Calculated properties

[PET-MAD-S 1.6+D3(BJ) (machine-learned potential)] chalcopyrite AgGaTe2: energy of formation = -0.32 eV per atom [measured: formation enthalpy = -119.6 kJ/mol (298 K, EMF)]
[PET-OMat-S (machine-learned potential)] ZrCo6Si5Ge (space group #183): energy of formation = -0.56 eV per atom
[GGA-PBE] FeTaO4 (space group #12): energy of formation = -2.16 eV per atom
[GGA-PBEsol] LiInO2 (space group I41/amd): energy of formation = -1.81 eV per atom